Simulation summary

Calculations on F adsorbed on clean Ag(111), coverage 20.8 nm⁻² (0.86 nm² cell) with r²SCAN+rVV10 (remark: a rebuilt layer, which a real surface needn't reach; from a provisional projection) yield a mean ICOHP of the intact back bonds to Ag before the modification (surface Ag bonded to 3 F of the added atoms) of -0.60 eV and a mean ICOHP of the intact back bonds to Ag after the modification (surface Ag bonded to 3 F of the added atoms) of -0.58 eV.